crystal & space group & system & functional & remark & surface energy [J/m²] \\
\hline
SrLa$_4$Ti$_4$O$_{15}$ & P321 & (0001) slab & r2SCAN & - & 0.82 \\
α-NaAlH$_4$ & - & (114) slab & r2SCAN & - & 0.25 \\
La$_4$Ti$_3$O$_{12}$ & R$\bar{3}$ & (0001) slab & r2SCAN & - & 0.92 \\
La$_3$CuGe$_2$ & Pnma & (101) slab & r2SCAN & - & 0.79 \\
rock-salt HgPo & - & (331) slab & r2SCAN+rVV10 & - & 0.42 \\
cubic SnTe & - & (111) slab & r2SCAN+rVV10 & - & 0.39 \\
Ho$_2$ScTaO$_7$ & Imma & (011) slab & r2SCAN & - & 1.01 \\
rock-salt MnTe & Fm$\bar{3}$m & (111) slab & r2SCAN+rVV10 & may be polar & 1.40 \\
Pd5 Pr1 Zn2(001) & I4/mmm, No. 139 & - & PBEsol & - & 1.49 \\
Pd2 Pr1 Si2(112) & I4/mmm, No. 139 & - & r2SCAN & - & 1.36 \\
NbNiB$_2$ & Pnma & (101) slab, no spin & r2SCAN & - & 3.08 \\
rock-salt ThC & Fm$\bar{3}$m & (100) slab & r2SCAN+rVV10 & - & 1.10 \\